crystal	symmetry	case	functional	remark	formation energy [eV atom⁻¹]
ordered InTe0.5Se0.5	-	sheet	optB88-vdW	doubtful: it includes the strain energy of another functional's geometry	-0.37
Ta2NbVC4	P-6m2	1 + 1 superlattice	SevenNet-l3i5 (machine-learned potential)	-	-0.16
AuAgInSn	P2/m	2 + 2 superlattice	GGA-PBEsol	-	-0.12
Ga4SbAs3	P3m1	-	PET-MAD-S 1.6 (machine-learned potential)	-	-0.36
AuBiClN	R3m, #160	-	vdW-DF-cx	doubtful: it includes the strain energy of another functional's geometry	0.41
cesium magnesium bromide	P63/mmc, #194	-	GGA-PBEsol	-	-1.82
HfSi8TiV2	Amm2, #38	-	LDA	doubtful: it includes the strain energy of another functional's geometry	-0.51
KLaO6Ru2	P4/mmm, #123	-	GGA-PBEsol	-	-1.83